DFT results

LDA gives the (11-20) surface plane of hexagonal LiGaGe in P6$_{3}$mc, no. 186 (6.3 Å thin film) (remark: doubtful: it includes the strain energy of another functional's geometry) a surface energy σ of 0.92 J/m2.

PBE+D3(BJ) gives a neutral titanium vacancy defect (Vac$_\text{Ti}$) (site 1 of 2) in trigonal LiTi$_{3}$Se$_{6}$ in P-3m1, no. 164 (30 atoms/cell) an electronic DOS in a window of about ±0.4 eV centered on the Fermi energy of 0.444 states/eV per atom.

LDA+U predicts that the (1 0 0) surface plane of tetragonal ordered Zr$_{0.5}$Ti$_{0.5}$O$_{2}$ in I-4m2, no. 119 (3.9 Å thin film) has an E$_{vac}$ − E$_{CBM}$ of 3.50 eV.

PET-OMAD-S (machine-learned potential) gives tetragonal ordered Si$_{0.25}$Ge$_{0.75}$ in P-4m2, no. 115 a largest normal-mode wavenumber at the simulation cell's Brillouin-zone center of 384.6 cm⁻¹ and an enthalpy of mixing ΔH$_{mix}$ with respect to pure Fd-3m germanium and Fd-3m silicon of 9.074 meV atom⁻¹.